First-principles data

When a W(Mo)⁰ center in hexagonal WMoSe4 in P-6m2, #187 (+0.75% biaxial (0001) strain, 24-atom supercell, elemental reference states) is calculated with PBE+D3(BJ), the E_f is 0.35 eV.